DFT results

r2SCAN+rVV10 gives GaEt3 adsorbed on 4H-SiC(0001), with one H on each top Si atom (not dissociated, surface concentration 1.02E14 cm-2) a shortest nonbonded Ga···H distance between adsorbate Ga and surface H of 2.64 angstrom.